Simulation summary

Task: estimate the r2SCAN meta-GGA result for YZn6Ga2 (#123).
Answer: Im ε_inter at ħω = 3 eV 23 and Im ε_inter at ħω = 5 eV 4.3

Q: What does HSE06 hybrid DFT give for ErAlTeO6 (#163) (remark: 4f levels left out)?
A: The computed lowest direct bandgap is 5.68 eV, the computed band gap including spin-orbit coupling is 5.57 eV and the computed direct gap E_g,dir with spin-orbit coupling included is 5.68 eV.

Task: estimate the r2SCAN meta-GGA result for PuNiAs (#194).
Answer: atomic volume 18.8 Å³/atom

Q: What does r²SCAN+U give for Na4NpO5 (#87)?
A: The occupation n_6d per Np atom is 1.8, the Np 6d-band center vs. VBM (occupied states) is -2.82 eV, the occupation n_5f per Np atom is 3.6, the Np 5f-band center vs. VBM (occupied states) is -1.07 eV, the occupation n_2p per O atom is 4.8 and the O 2p-band center vs. VBM (occupied states) is -1.68 eV.